{"compound": "rhombohedral GaAlSb2", "space_group": "R3m", "system": "neutral aluminum vacancy (site 2 of 2), 32-atom cell, chemical potentials of the pure elements", "method": "HSE", "remark": "doubtful: it includes the strain energy of another functional's geometry", "energy of formation [eV]": 3.19}
{"compound": "Sc6Ru5Ge", "space_group": "Immm", "system": "(001) surface, 13.5 Å film", "method": "GGA-PBEsol", "calculated VBM–CBM gap [eV]": 0.00}
{"compound": "Si2CGe", "space_group": "Pmm2", "system": "neutral Ge vacancy (site 2 of 3), 48-atom cell, from the pure elements", "method": "PET-OMAD-S (machine-learned potential)", "energy of formation [eV]": -0.83}
{"compound": "tetragonal FePdNi", "space_group": "I4mm", "system": "(100) surface plane, 3.9 Å thick film", "method": "PBEsol+DMFT", "max. long-lived d moment (PM state) [μB]": 2.832, "largest unscreened (instantaneous) d-shell local moment [μB]": 2.948}
{"compound": "orthorhombic BaSrFeO4", "space_group": "Cmcm", "system": "neutral interstitial fluorine atom, 28-atom cell, chemical potentials of the pure elements", "method": "r²SCAN", "remark": "doubtful: the cells may differ in a second way, such as a distortion that only some of them made, so their differences needn't come from the stated change", "energy of formation [eV]": -2.11}
{"compound": "monoclinic Mg2Ni10As3P", "space_group": "C2", "method": "HSE", "volume per atom [A^3/atom]": 12.9}
{"compound": "MgSc3In2", "system": "(10-10)-oriented film, slab thickness ca. 9 Å, Miller indices {211} in the underlying cubic lattice, Al substitution at the outermost In positions", "method": "r²SCAN", "electronic density of states near the Fermi level (within about 0.2 eV) [states/eV per atom]": 0.983}
{"compound": "V8Cr", "space_group": "I4/mmm", "system": "(101) surface, 11.1 Å film", "method": "LDA", "electron work function [eV]": 4.08}
{"compound": "tetragonal Cs2ReFBr5", "space_group": "I4mm", "method": "optPBE-vdW", "remark": "not the ground state", "largest atomic spin magnetic moment [μB]": 2.366}
{"compound": "tetragonal RuCo4Si5", "space_group": "P4/mmm", "method": "r²SCAN", "electronic density of states near the Fermi level (within about 0.2 eV) [states/eV per atom]": 0.526, "isotropic shear modulus μ (Hill approximation) [GPa]": 73.55, "Hill Young's modulus EH [GPa]": 201.4, "second-order elastic constant C11 [GPa]": 330.9, "second-order elastic constant C12 [GPa]": 251.1, "second-order elastic constant C13 [GPa]": 173.3}
{"compound": "MgZrAu6", "space_group": "C2/m", "system": "Ta substituting for Zr, 1 in 4", "method": "optPBE-vdW", "substitutional energy [eV]": 1.99}
{"compound": "trigonal LaZrPd2Sb2", "space_group": "P-3m1", "system": "(11-20) surface plane, 9.1 Å thick film", "method": "r2SCAN+SOC", "electronic density of states near the Fermi level (within about 0.2 eV) [states/eV per atom]": 0.679}
{"compound": "cubic Ta3Nb4Mo", "space_group": "Im-3m", "method": "HSE", "electronic density of states near the Fermi level (within about 0.4 eV) [states/eV per atom]": 1.048, "ω_max(Γ) of the simulation cell [cm-1]": 211.6, "mixing energy relative to Ta3Mo5 and Ta3Nb5 in the Im-3m structure [meV atom⁻¹]": 23.31}
{"compound": "monoclinic Sn5Ge4Si", "space_group": "Cm", "method": "GGA-PBEsol", "formation enthalpy [eV per atom]": 0.05}
{"compound": "InTaO4", "space_group": "C2/m", "method": "HSE", "formation enthalpy [eV per atom]": -2.42}
{"compound": "monoclinic Y3In3Ga2N8", "space_group": "Pm", "system": "neutral yttrium-on-indium antisite (site 1 of 3), 32-atom cell, chemical potentials of the pure elements", "method": "HSE", "remark": "doubtful: it includes the strain energy of another functional's geometry", "energy of formation [eV]": -3.23}